RPBE//r²SCAN+rVV10 predicts that the reaction GaCl(g) + NH2* → NH(GaHCl)* (insertion in a surface bond) at a surface Al atom on AlN(0001) surface with spectator H adatoms away from the reaction site (H on three top atoms in four, a neighbouring Al bears H, 1.00 nm² cell) (remark: not checked against measurements; a lower path may exist; the surface rearranged as it relaxed) has an activation barrier (from the adsorbed state) of 2.51 eV and a transition-state energy (relative to the separated reactants) of 1.17 eV.

rev-vdW-DF2//r²SCAN+rVV10 predicts that the reaction NH* → N* + H* (decomposition of an adsorbed fragment; the group's H moves to a surface Ge atom that is two bonds from its site) bridging the two atoms of one dimer (Si and Si) on otherwise clean pseudomorphic Si₀.₅Ge₀.₅(001)-2×1 on Si (−2.0% in-plane strain) (2.36 nm² cell) (remark: r2SCAN+rVV10 missed its lab check on barriers; one random arrangement of the alloy) has an activation barrier of 1.76 eV and a reverse barrier of 1.54 eV.

rev-vdW-DF2//r²SCAN+rVV10 predicts that the reaction GaCH3* → Ga* + CH3* (decomposition of an adsorbed fragment; the group's CH3 moves to a surface Ge atom that is three or more bonds from its site) bridging neighbouring atoms of two dimers in one row (Ge and Ge) on otherwise clean Ge(001)-2×1 (2.56 nm² cell) (remark: r2SCAN+rVV10 missed its lab check on barriers) has an activation barrier of 0.54 eV and a reverse barrier of 0.93 eV.

r²SCAN+rVV10 predicts that the reaction O-H* + SiMe2Cl2 → O-SiMe2Cl* + HCl (first ligand exchange) on OH-terminated α-cristobalite SiO₂(101) with 4.9 OH nm⁻² as single silanols (1.63 nm² cell) (remark: this method missed its lab check on barriers) has an activation barrier (from the adsorbed state) of 0.89 eV, a transition-state energy (relative to the separated reactants) of 0.36 eV, a reverse barrier (from the adsorbed products) of 0.95 eV and an overall barrier (largest rise from any state to a later one, desorption included) of 0.89 eV.

RPBE//r²SCAN+rVV10 gives the reaction GaCl(g) + H* → GaHCl* (insertion in a surface bond) at a surface N atom on H-terminated InN(000-1) (H on three top atoms in four, 1.30 nm² cell) (remark: not checked against measurements) an activation barrier (from the adsorbed state) of 1.81 eV, a transition-state energy (relative to the separated reactants) of 0.98 eV and a reverse barrier of 0.88 eV.

r²SCAN+rVV10 predicts that the reaction CH3* + H* → CH4(g) (recombinative desorption) at two bonded surface atoms (Ga-CH3 and As-H) on biaxially strained GaAs(110) (−1.5% in plane, otherwise clean) (1.31 nm² cell) (remark: this method missed its lab check on barriers; a higher saddle may lie on the way) has an activation barrier of 1.52 eV and a reverse barrier (from the adsorbed products) of 1.88 eV.

r²SCAN on r²SCAN+rVV10 geometries gives the reaction La-O + H2S → La-SH + H-O of one molecule with one La-O bond in amorphous La₂Si₂O₇ network (at one 2.41 Å bond picked for a low transition state, with the attacked La bonded to 7 O, and the leaving O to 1 Si and 2 La at angles of 97° and 121° to the bond) (remark: barely checked against measurements; a learned potential made the glass; other bonds change too; probably about 0.2 eV too low, to judge by coupled cluster on molecules; the search is unsure in glasses with a metal; includes the molecule's move from another atom, where it may react more easily; the attacked bond doesn't fully break) an activation barrier (from the molecule's lowest state beside the bond) of 0.12 eV.

HSE06-D3(BJ)//r²SCAN+rVV10 with a CCSD(T) cluster correction predicts that the etch step (*Si)2(*SiBr)SiBr + MeOH(g) → (*Si)2(*SiBr)Si(OCH3) + HBr(g) (MeOH replacing Br) on Br-Si(100) surface (2×1, 1 Br on each dimer atom) (1.18 nm² cell) (remark: r2SCAN+rVV10 missed its lab check on barriers) has an activation barrier (from the adsorbed state) of 0.89 eV, a transition-state energy (relative to the separated reactants) of 0.68 eV, a reverse barrier (from the adsorbed products) of 0.79 eV and an overall barrier (largest rise from any state to a later one, desorption included) of 0.89 eV.